At the transition-state theory on optB88-vdW//r2SCAN+rVV10 level, the reaction Hf(NMe2)4 → HfC8H24N4(H)* (in which the surface's O-H bond parts, with what it took from the surface in brackets; Hf(NMe2)4 = tetrakis(dimethylamido)hafnium) at a full inhibitor layer of trimethoxy(phenyl)silane (bound by SiPh(OMe)3 + H* → SiC8H11O2* + CH4O; 2.5 per nm²), less one molecule per cell, on amorphous HfO2 with 6.7 OH per nm² (1.19 nm² cell, gas at 10 Pa) (remark: not checked against measurements; a product has no bond to the surface, and might desorb; one patch of a glass that a learned potential made; the product can fall back, so it assumes a further step that takes 1 s; the reference layer relaxed to a lower form; with estimated vibrations) shows a lg(r_net / s⁻¹) per site, competing pathways excluded, T = 150 °C of -13.0, a lg(r_net / s⁻¹) per site, competing pathways excluded, T = 250 °C of -14.5 and a lg(r_net / s⁻¹) per site, competing pathways excluded, T = 350 °C of -15.5. At the r²SCAN level, a Ga atom (bonded to 4 O; 3.37 Å from the defect) at an O vacancy holding one H (charge -1; as H on metal; the missing O was bonded to 2 In and 2 Zn; nearest metals Zn at 2.1 Å, In at 2.2 Å, In at 2.3 Å, Zn at 2.3 Å and Ga at 3.4 Å) in low-density a-InGaZnO4 model with ρ = 5.24 g·cm⁻³ (remark: not checked against measurements; a learned potential made the glass; it may ionize in a larger cell; metals trap two of the electrons, and in HSE06 such forms are almost never as stable as charge +1; without the cell's charged background, about 0.2 eV higher per unit of positive charge; with the core hole its sign may differ) shows a ΔE_B(Ga 1s, initial state) with respect to the pristine-film Ga average of 0.23 eV and a Ga 1s binding energy shift without final-state effects, relative to the same atom in the absence of the defect of -0.13 eV. According to r2SCAN with semicore states, an In atom (bonded to 6 O at 2.09 to 2.26 Å) in a-In–Ga–Zn–O with cation ratio In:Ga:Zn = 2:1:1 (defect-free quenched configuration #3) (remark: such values missed their lab check, which had only other elements; a learned potential made the glass) has a nuclear quadrupole interaction constant C_Q(¹¹⁵In) of 156 MHz. At the HSE06 level, the O_i–O_i pair in α-aluminum(III) oxide [R-3c] (lowest-energy configuration for each charge state) (remark: not checked against measurements) shows a lowest principal elastic dipole moment at charge 0 (positive sign: defect expands the lattice) of 25.1 eV, a middle principal value of the elastic dipole tensor P_ij at q = 0 (positive = expands the crystal) of 32.9 eV and a largest eigenvalue of the defect force-dipole tensor at charge 0 (positive when the defect expands the lattice) of 61.2 eV. At the ωB97M-V//ωB97X-D3(BJ) level, the gas-phase DEA reaction MoF3Cl + e⁻ → MoF2Cl⁻ + F (remark: not checked against measurements) shows a thermochemical onset at 0 K of 2.85 eV. At the r²SCAN level, Co dissolved interstitially in a-SiCN:H with 39% H (charge state q = +1, arithmetic mean over cells) (remark: not checked against measurements; the glass is a bond-switching model) shows a barrier for 10 Å migration out of its deepest site of 1.61 eV. According to r2SCAN on r2SCAN+rVV10 geometries, an O atom (in C2F3O2; bonded to C, and to Si of the surface) of the adsorbed product of the step OH* + CF3COOH → O2CCF3* + H2O on a-SiO2 (4.1 OH/nm²) (0.69 nm⁻² coverage) (remark: one small patch, and a learned potential made the glass; the surface is metastable, as it has a lower form; the product may have lower forms) has an atoms-in-molecules (AIM) charge on O in the ground state of -1.37 e, a final-state Bader charge of O, including the core-hole charge of -0.77 e and an increase in the adsorbate's Bader electron population with the core hole (an overestimate of the charge transfer) of 0.14. At the HSE06 on r2SCAN+rVV10 geometries level, ZB Al0.67Sc0.33N containing 25% gallium (cation basis) (stress-free, Al20Sc16Ga12N48 SQS supercell, one configuration) (remark: not checked against measurements) shows an E − E_wz of 89.6 meV per formula unit.